crystal; symmetry; theory; electron mass (along b) [m_e]; electron mass (at 8° from the normal to the ab plane) [m_e]
Fe2V4O13; P21/c; r²SCAN+U; 11; 16